DFT results

According to DD-RSH-CAM, the point defect Co_Zn in zinc-blende ZnS in F-43m, #216 (remark: this method missed its lab check) has an only stable charge state q of 0.00 e.
According to PBEsol on HSE06 geometries, the (P_N–B_Ga) defect complex in GaN (charge +1, spin 1/2, about Cs symmetry, nucleus: Ga with 3 N at 1.92 to 1.93 Å and 1 P at 2.25 Å, 2.25 Å from the atom with the most spin, mean of 2 alike) (remark: this charge is never the stable one; the isotropic part lacks core polarization) has an isotropic hf interaction constant a of ⁶⁹Ga of -23.2 MHz and a b(⁶⁹Ga) (axial hf term, A∥ = a + 2b) of 3.14 MHz.
At the DD-PBE0 on HSE06 geometries level, Sr on Hf's site next to Ta on Hf's site in HfO2 in Pca21 (charge 0, spin 1/2, about C1 symmetry, nucleus: Hf with 7 O at 2.02 to 2.25 Å, 2.08 Å from the atom with the most spin) (remark: this charge is never the stable one; the electron may be partly the host's own) shows a spin density integrated over the atom's Voronoi cell of -0.013 electrons.
According to rev-vdW-DF2, the band of the C-O stretch of CO bonded to Ru (the lower in wavenumber of 2 such; one mode per cell) at the reacting site before the step O-Ru(C5H5)(CO)2* + H2O → O-Ru(OH)(CO)2* + CpH (earlier: RuCpEt(CO)2 binds at O-H and loses Et as C2H6) on α-cristobalite SiO2(101) with 4.9 single silanols per nm² (1.6 nm² cell) (remark: such values missed their lab check in r2SCAN+rVV10) has a harmonic vibrational frequency of 1978 1/cm.
According to HISS, an N vacancy with added OH near the interface of Si3N4 on the polar faces of GaN (1.2 Å into the amorphous Si3N4 from interface 1, the Ga face, (0001), of GaN against Si3N4) (remark: one site in one model; the passivant doesn't stay bonded at the defect; not checked against measurements) has a ΔE of passivation with O2 and H2 molecular references at EF = E_midgap(GaN), negative = exothermic of -6.70 eV and a passivation reaction energy (negative if exothermic) from H2O, releasing 1/2 H2, Fermi level at mid-gap of GaN of -3.94 eV.
At the r2SCAN level, S bound to the Mo vacancy in MoSi2 in I4/mmm, #139 (nearest neighbors of S: 5 Si) shows a S LVM energy (lowest of 3 modes, fixed host) of 21 meV, a ħω_2 of S in the frozen host (ω1 ≤ ω2 ≤ ω3) of 21 meV and a ħω_max of the three S modes (fixed host) of 54 meV.
At the rev-vdW-DF2 level, dimethylamine adsorbed on clean TiC(100) (coverage 0.82 × 10¹⁴ cm⁻², molecular state) shows a shortest N_ads–Ti_surf bond distance of 2.36 Å.
According to ωB97M-V/SMD//B3LYP-D4, TS1 of aqueous Si-N scission by H2F3⁻ (silicon nitride modeled as the cluster Si(NH2)(OH)2-N(SiH3)2) (3 further explicit waters, etchant at 1 mol/L, associative path; at this point: Si-F forms) has a WBI of the Si–N bond to the leaving group of 0.77, a central Si atomic charge (IAO) of 1.84 e, a leaving N atom charge (IAO) of -1.32 e and a forming-bond Si–F Wiberg index of 0.19.
According to HSE06 on r²SCAN geometries, an O atom (of a hydroxyl; neighbours Ga at 1.92 Å (which has 4 O), In at 2.13 Å (6 O); H at 0.976 Å; 0.98 Å from the defect) at interstitial H (charge +1; as a hydroxyl; nearest metals Ga at 2.5 Å, In at 2.6 Å, Ga at 2.7 Å, Ga at 2.8 Å and In at 3.2 Å) in amorphous indium-gallium oxide (1:2 In:Ga) (remark: such values missed their lab check; a learned potential made the glass) has a ¹⁷O quadrupole coupling C_Q (eQV_zz/h) of 7.06 MHz and an EFG asymmetry parameter η of 0.73.
At the HSE06 level, Ca on Zr's site next to a vacancy of O in monoclinic ZrO2 in P21/c (charge +1, spin 1/2, on the O site with 3 Zr at a mean 2.09 Å, about C1 symmetry, nucleus: Zr with 7 O at 2.05 to 2.25 Å, 2.25 Å from the atom with the most spin) (remark: this charge is never the stable one; the isotropic part is numerically unsure by about 3 MHz; the isotropic part lacks core polarization) shows an isotropic ⁹¹Zr HFCC of 9.93 MHz.
At the rev-vdW-DF2 level, AbC AcB-stacked PtSSe on PtS2, with PtSSe ordered Se-Pt-S from the bottom (sites labeled bottom to top, uppercase for anions and lowercase for cations, strained to the same lattice parameter) (remark: not checked against measurements; sensitive to the choice of valence shells) shows a van der Waals gap (distance between facing atomic planes) of 2.827 Å.
At the r²SCAN+rVV10 level, Y-substituted polar orthorhombic HfO2 with Y on 6.25% of cation sites and 1.56% of the O sites vacant to compensate it ((001) film, +2% biaxial strain, one Hf30Y2O63 SQS) shows a mean polar off-site displacement of the anion sublattice from fluorite of 0.251 Å.
According to r²SCAN+rVV10, the reaction WF6 → WF5* + F* (dissociative adsorption) on W(110) with a 0.5 ML p(2×1) O overlayer in threefold hollow sites (cell cross-section 1.13 nm² parallel to the surface) (remark: not checked against measurements; a structure isn't fully relaxed) has an overall reaction energy, from the separated reactants to the product of -0.92 eV.
According to rev-vdW-DF2 with spin-orbit coupling, a bilayer of GaSe-type GaInS2 (S-Ga-In-S from the bottom) on HfSe2 in AbC BccB stacking (sites labeled bottom to top, uppercase for anions and lowercase for cations, strained to the same lattice parameter) (remark: not checked against measurements) has a VBM at Γ relative to the vacuum level above of -5.833 eV, a VBM weight on layer 1 from the bottom of 100 %, a VBM weight on layer 2 from the bottom of 0.00 %, a M-point conduction-band minimum (CBM) measured from the upper-surface vacuum level of -5.529 eV, a projected weight of the lowest-energy conduction band state on layer 1 from the bottom of 99 % and a projected weight of the lowest-energy conduction band state on layer 2 from the bottom of 1 %.
At the HSE06-D3(BJ)//r²SCAN+rVV10 with a ωB97M-V cluster correction level, the etch step (*O)2(*SiCl)SiCl + Cl2(g) → (*O)2SiCl2 + *SiCl2 (Cl2 breaking the Si-Si dimer bond; O inserted in two of its back bonds) on Si(100)-(2×1), with one Cl on each dimer atom (1.18 nm² cell) (remark: not checked against measurements) shows an adsorption energy of the pre-reaction complex (negative if exothermic) of -0.17 eV and an energy of the product state with respect to the non-interacting reactants of -3.00 eV.
According to r²SCAN+rVV10, the reaction Nb-O + NH3 → Nb-NH2 + H-O of one molecule with one Nb-O bond in amorphous phase of Nb2O5 (a single 1.86 Å bond, picked for its low product energy, between the attacked Nb (bound to 5 O) and the leaving O (bound to 2 Nb, bond angle 110°)) (remark: barely checked against measurements; a learned potential made the glass; other bonds change too; probably about 0.2 eV too low, to judge by coupled cluster on molecules; the search is unsure in glasses with a metal; the attacked bond doesn't fully break) has a transition-state energy above the molecule's lowest state beside the bond of 1.11 eV.